DFT results

* tetragonal sodium tetraiodoindate (NaInI4) (space group I-4): r²SCAN softest optical mode frequency at q = 0 (negative if unstable) 20.49 cm-1, average ε_∞ 3.103, orientationally averaged refractive index in the long-wavelength limit 1.762, optical birefringence (extraordinary minus ordinary) 0.010
* cubic NbCo4Al (space group F-43m), uniaxial strain ε = -0.75% along [001]: HSE softest optical mode frequency at q = 0 (negative if unstable) -40.92 cm-1
* rhombohedral CaAgIn2 (space group R3m): HSE softest optical mode frequency at q = 0 (negative if unstable) 57.80 cm-1
* trigonal AuSnAs (space group P3m1): HSE softest optical mode frequency at q = 0 (negative if unstable) 88.53 cm-1
* cubic Cs2NaGaBr6 (space group Fm-3m), in the unit cell of Cs2NaInBr6: r²SCAN softest optical mode frequency at q = 0 (negative if unstable) 21.89 cm-1, average ε_∞ 3.115, orientationally averaged refractive index in the long-wavelength limit 1.765, optical birefringence (extraordinary minus ordinary) 0.000
* tetragonal Ba2IrZnN (space group P4/mmm), +2% [110] uniaxial strain, lateral dimensions fixed: N12 softest optical mode frequency at q = 0 (negative if unstable) -37.85 cm-1
* monoclinic Pb2MgSnSe4 (space group P2/m): r²SCAN softest optical mode frequency at q = 0 (negative if unstable) 32.89 cm-1
* ReB2-type ruthenium diboride: r²SCAN softest optical mode frequency at q = 0 (negative if unstable) 178.7 cm-1
* tetragonal tantalum phosphide (TaP) (space group I41md), -3.6% [001] uniaxial strain, lateral dimensions fixed: PET-MAD-S 1.6 (machine-learned potential) softest optical mode frequency at q = 0 (negative if unstable) 139.3 cm-1
* orthorhombic InAl2As3 (space group Imm2), -3.6% equibiaxial strain in (001), other strain components zero: PET-MAD-S 1.6 (machine-learned potential) softest optical mode frequency at q = 0 (negative if unstable) 62.76 cm-1
* CaWO4 (space group I41/a), +2.25% shear strain between [110] and [001]: GGA-PBEsol softest optical mode frequency at q = 0 (negative if unstable) 76.19 cm-1
* tetragonal Ba2SrSc (space group P4mm): optB88-vdW softest optical mode frequency at q = 0 (negative if unstable) 46.75 cm-1
* rhombohedral zinc metagermanate (ZnGeO3) (space group R-3c): GGA-PBEsol softest optical mode frequency at q = 0 (negative if unstable) -124.4 cm-1
* orthorhombic dititanium nitride (Ti2N) (space group Cmcm): GGA-PBEsol softest optical mode frequency at q = 0 (negative if unstable) 182.9 cm-1, EPC constant λ 0.280, electron mean free path at 300 K 8.755 nm
* tetragonal ZrIn3 (space group I4/mmm), +2.4% equibiaxial strain in (001), other strain components zero: r²SCAN softest optical mode frequency at q = 0 (negative if unstable) 69.58 cm-1
* Al2BiAsTe4 (space group P2/m): LDA softest optical mode frequency at q = 0 (negative if unstable) -47.07 cm-1
* cubic Ba2PSbO6 (space group Fm-3m): GAM softest optical mode frequency at q = 0 (negative if unstable) -215.0 cm-1, average ε_∞ 5.651, orientationally averaged refractive index in the long-wavelength limit 2.377, optical birefringence (extraordinary minus ordinary) 0.000
* W2Al (space group I4/mcm): GGA-PBEsol softest optical mode frequency at q = 0 (negative if unstable) 93.16 cm-1, phonon-limited basal-plane resistivity at 300 K 84.39 μΩ cm, phonon contribution to the c-axis resistivity at 300 K 33.82 μΩ cm, EPC constant λ 0.617, electron mean free path at 300 K 2.805 nm
* tetragonal CaRuSn (space group P4/nmm): GGA-PBEsol softest optical mode frequency at q = 0 (negative if unstable) 90.52 cm-1
* hexagonal MoCoSi (space group P-62m): GGA-PBEsol softest optical mode frequency at q = 0 (negative if unstable) 143.4 cm-1
* trigonal GeGaAsSe (space group P3m1): PET-OMAD-S+D3(BJ) (machine-learned potential) softest optical mode frequency at q = 0 (negative if unstable) 49.04 cm-1
* trigonal CdTiSeO6 (space group P312): B3LYP softest optical mode frequency at q = 0 (negative if unstable) 86.66 cm-1
* tetragonal Ti2GaSb3 (space group P-4m2): GGA-PBEsol softest optical mode frequency at q = 0 (negative if unstable) 89.89 cm-1
* tetragonal potassium niobate, uniaxial strain ε = -4.5% along [001]: LDA softest optical mode frequency at q = 0 (negative if unstable) -235.0 cm-1
* orthorhombic aluminum telluride (Al2Te3) (space group Imm2): r²SCAN softest optical mode frequency at q = 0 (negative if unstable) 40.58 cm-1, mean κ_lat (T = 300 K) 6.693 W m⁻¹ K⁻¹, isotopically pure lattice thermal conductivity κ_pure at 300 K, averaged over x, y and z 7.008 W m⁻¹ K⁻¹
* monoclinic Ti5Al2 (space group C2/m): HISS softest optical mode frequency at q = 0 (negative if unstable) 108.1 cm-1
* tetragonal IrNi2InB (space group P4/mmm): GGA-PBEsol softest optical mode frequency at q = 0 (negative if unstable) 78.64 cm-1, phonon-limited basal-plane resistivity at 300 K 38.19 μΩ cm, phonon contribution to the c-axis resistivity at 300 K 62.30 μΩ cm, EPC constant λ 0.678, electron mean free path at 300 K 3.600 nm
* rhombohedral Na2MgC2O6 (space group R-3m): MACE-MPA-0 (machine-learned potential) softest optical mode frequency at q = 0 (negative if unstable) -123.0 cm-1
* trigonal HfZr3Ti2N6 (space group P-3m1): PET-OMat-S (machine-learned potential) softest optical mode frequency at q = 0 (negative if unstable) 81.38 cm-1
* rhombohedral indium monosulfide (InS) (space group R-3m): r²SCAN+D3(BJ) softest optical mode frequency at q = 0 (negative if unstable) 47.90 cm-1
* α-SnSe (space group Pnma), -0.8% uniaxial strain along [100]: r²SCAN+rVV10 softest optical mode frequency at q = 0 (negative if unstable) 35.25 cm-1
* triclinic SnGe3O4 (space group P1): rVV10 softest optical mode frequency at q = 0 (negative if unstable) 88.24 cm-1